monoclinic S (sulfur) [No. 14], uniaxially strained by -3.6% along [001], zero transverse strain by r2SCAN+D3(BJ) → hole conductivity effective mass (directional harmonic mean) 1.163 mₑ, strain energy 2.245 meV atom⁻¹, uniaxial stress σ (positive in tension) -0.700 GPa
Zn2Pb2AsP2Sb [P1] by PET-MAD-S 1.6 (machine-learned potential) → cell volume per atom 26.6 Å³ per atom
orthorhombic CoNbSi [No. 74] by MACE-MPA-0 (machine-learned potential) → lowest Γ-point phonon frequency excluding acoustic modes (imaginary reported as negative) 148.1 cm⁻¹
LiCuZnHfS4 [P222], +2% uniaxial strain along [010] by PBEsol → electron effective mass 0.50 mₑ